Simulation summary

low-density non-crystalline InGaZnO<sub>4</sub> (mass density 4.75 g/cm³), O atom (bonded to 1 Ga and 2 Zn at 1.86 to 1.96 Å), non-defective cell, melt-quench realization 2 by LAK on r²SCAN geometries (remark: such values missed their lab check; a learned potential made the glass) => oxygen-17 quadrupolar coupling C_Q 4.32 MHz